DFT results

CaAg<sub>4</sub>Ga<sub>2</sub> in P4<sub>2</sub>/mnm by r2SCAN -> average net Bader charge per Ca atom 1.42 e, average net Bader charge per Ag atom -0.34 e, average net Bader charge per Ga atom -0.03 e
Hg2PuF8 in I-4 by r2SCAN+U -> average net Bader charge per Hg atom 1.40 e, average net Bader charge per Pu atom 2.83 e, average net Bader charge per F atom -0.70 e
Ca3ZnAl in Cmcm by r2SCAN -> average net Bader charge per Ca atom 1.21 e, average net Bader charge per Zn atom -1.63 e, average net Bader charge per Al atom -1.99 e
Nb<sub>2</sub>CoRh<sub>5</sub> in Amm2 by r2SCAN -> average net Bader charge per Nb atom 1.44 e, average net Bader charge per Co atom 0.03 e, average net Bader charge per Rh atom -0.58 e
K3LiCe3S8 in R-3m by r2SCAN+rVV10 -> average net Bader charge per K atom 0.82 e, average net Bader charge per Li atom 0.91 e, average net Bader charge per Ce atom 1.96 e, average net Bader charge per S atom -1.16 e
HfZrC in C2/m by r2SCAN -> average net Bader charge per Hf atom 1.06 e, average net Bader charge per Zr atom 1.27 e, average net Bader charge per C atom -2.33 e
Ba4PtI3 in P2/c by r2SCAN+rVV10 -> average net Bader charge per Ba atom 1.23 e, average net Bader charge per Pt atom -2.29 e, average net Bader charge per I atom -0.88 e
Ca<sub>7</sub>CrN<sub>6</sub> in Pbcn by r2SCAN -> average net Bader charge per Ca atom 1.39 e, average net Bader charge per Cr atom 1.56 e, average net Bader charge per N atom -1.88 e
Sr<sub>4</sub>CrRe<sub>2</sub>O<sub>12</sub> in R-3m by r2SCAN+U -> average net Bader charge per Sr atom 1.66 e, average net Bader charge per Cr atom 1.91 e, average net Bader charge per Re atom 2.94 e, average net Bader charge per O atom -1.20 e
potassium bismuth double tungstate in C2/c by r2SCAN -> average net Bader charge per K atom 0.89 e, average net Bader charge per Bi atom 2.14 e, average net Bader charge per W atom 3.07 e, average net Bader charge per O atom -1.15 e
CoN2Se2 in C2/m by r2SCAN+rVV10 -> average net Bader charge per Co atom 0.55 e, average net Bader charge per N atom -0.01 e, average net Bader charge per Se atom -0.26 e
Ra2ScOsO6 in Fm-3m by r2SCAN -> average net Bader charge per Ra atom 1.62 e, average net Bader charge per Sc atom 2.08 e, average net Bader charge per Os atom 2.28 e, average net Bader charge per O atom -1.27 e
Ba2TaS4 in I4/mmm by r2SCAN+rVV10 -> average net Bader charge per Ba atom 1.50 e, average net Bader charge per Ta atom 2.03 e, average net Bader charge per S atom -1.26 e
Fe2IrAl in F-43m by r2SCAN -> average net Bader charge per Fe atom 0.20 e, average net Bader charge per Ir atom -2.43 e, average net Bader charge per Al atom 2.04 e
YAuS2 in C2/c by r2SCAN+rVV10 -> average net Bader charge per Y atom 2.04 e, average net Bader charge per Au atom 0.14 e, average net Bader charge per S atom -1.09 e
HfZr<sub>3</sub>Sn<sub>2</sub>N<sub>2</sub> in P3m1 by r2SCAN -> average net Bader charge per Hf atom 1.60 e, average net Bader charge per Zr atom 1.47 e, average net Bader charge per Sn atom -1.02 e, average net Bader charge per N atom -1.98 e
V4C2SbAs in P-6m2 by r2SCAN -> average net Bader charge per V atom 1.30 e, average net Bader charge per C atom -1.81 e, average net Bader charge per Sb atom -0.65 e, average net Bader charge per As atom -0.95 e
Y<sub>5</sub>Br<sub>8</sub> in C2/m by r2SCAN+rVV10 -> average net Bader charge per Br atom -0.78 e
BaB<sub>4</sub>O<sub>6</sub>F<sub>2</sub> in P2<sub>1</sub>/c by r2SCAN -> average net Bader charge per Ba atom 1.73 e, average net Bader charge per B atom 2.45 e, average net Bader charge per O atom -1.63 e, average net Bader charge per F atom -0.87 e
BiCrI6 in C2 by r2SCAN+U+rVV10 -> average net Bader charge per Bi atom 1.18 e, average net Bader charge per Cr atom 1.26 e, average net Bader charge per I atom -0.41 e
Fe<sub>3</sub>Co<sub>4</sub> in R-3m by r2SCAN -> average net Bader charge per Fe atom 0.14 e, average net Bader charge per Co atom -0.10 e
KTa2Cl11 in P-1 by r2SCAN+rVV10 -> average net Bader charge per K atom 0.88 e, average net Bader charge per Ta atom 2.59 e, average net Bader charge per Cl atom -0.55 e
NaAg<sub>2</sub>AsCl<sub>6</sub> in R3 by r2SCAN+rVV10 -> average net Bader charge per Na atom 0.88 e, average net Bader charge per Ag atom 0.63 e, average net Bader charge per As atom 1.37 e, average net Bader charge per Cl atom -0.58 e
Y<sub>2</sub>Te<sub>4</sub>O<sub>11</sub> in C2/c by r2SCAN -> average net Bader charge per Y atom 2.33 e, average net Bader charge per Te atom 2.36 e, average net Bader charge per O atom -1.28 e